When CsCl-type CaPd is calculated with DFT (PBEsol), the Poisson's ratio (Voigt–Reuss–Hill average) is 0.350, the longitudinal sound speed in the polycrystalline material is 3.953 km/s, the aggregate shear-wave velocity VS is 1.898 km/s and the Debye temperature from elastic constants is 230.6 K. We ran DFT (PBEsol) on lanthanum monotelluride (space group No. 225) (at the lattice parameters of InTe) and found that its mean nearest-neighbour (NN) spacing is 3.079 Å and its mean distance between the lanthanum site and the 6 closest atoms is 3.079 Å. When W2TaTi (space group No. 123) is calculated with PET-OMAD-S (machine-learned potential), the minimum optical phonon frequency ω_min at the Γ point (imaginary modes negative) is 102.3 cm-1. When rock-salt lutetium(III) nitride is calculated with PET-OMAD-S (machine-learned potential), the longitudinal sound speed in the polycrystalline material is 5.269 km/s, the aggregate shear-wave velocity VS is 3.390 km/s and the Debye temperature from elastic constants is 475.2 K.